DFT results

## AgCu₂Mg (space group I4̄m2), neutral Cu-site vacancy (V(Cu)) (site 2 of 2), vs. pure elements, 32 atoms/cell
r2SCAN results
formation energy E_f: 0.58 eV

## La5P4Sb (space group C2/m), neutral La vacancy (next to 6 P), 30-atom cell, from the pure elements
r2SCAN results
formation energy E_f: 7.50 eV

## Al₂CaPdPt (space group P4/nmm), neutral Ca-site vacancy (V(Ca)), vs. pure elements, 40 atoms/cell
LDA results
remark: doubtful: it includes the strain energy of another functional's geometry
formation energy E_f: 3.74 eV

## Te₄V (space group Cccm), neutral Te-site vacancy (v(Te)), 30-atom host supercell, V-rich regime
r2SCAN results
formation energy E_f: -1.11 eV